compound, space group, system, functional, remark, result
gaseous RuH(CO)⁻, -, "triplet, anion of: carbonylhydridoruthenium", ωB97X-D3(BJ), a ground state's spin is unsure, distance between the ruthenium and hydrogen atoms 1.770 angstrom; distance between the ruthenium and carbon atoms 1.836 angstrom; angle subtended at Ru by C and H 180 °
cleavage of the Si–Br bond in SiH3-Br by aqueous HF, -, "explicit solvation by 3 further H2O, 1 mol dm⁻³ etchant, by an associative mechanism", r2SCAN-D4/SMD//B3LYP-D4, this method missed its lab check, "effective activation Gibbs energy at 25 °C (maximum rise above the lowest preceding minimum, reactants included) 23.9 kJ/mol; log₁₀(k_TST/s⁻¹) per bond (25 °C, [etchant] = 1 M) 8.6"
amorphous In-Ga-Zn-O (In:Ga:Zn = 1:4:1), -, "O atom (bonded to 2 Ga and 1 Zn; 2.83 Å from the defect) at an O vacancy holding one H (charge +1; as H on metal; the missing O was bonded to 1 In and 2 Ga; nearest metals Ga at 1.9 Å, In at 2.5 Å, Ga at 2.9 Å, Ga at 2.9 Å and Ga at 3.3 Å)", DFT (r2SCAN), "not checked against measurements; a learned potential made the glass; without the cell's charged background, about 0.2 eV higher per unit of positive charge; with the core hole its sign may differ", "initial-state ΔBE(O 1s) vs. the O mean in the defect-free film 0.26 eV; initial-state contribution to the O 1s binding energy shift, referenced to the same atom with no defect present 0.03 eV"
Cu2LiGe, Fm-3m, -, DFT (r2SCAN), not checked against measurements, Ge p-state weight in the summed PDOS at EF 51 %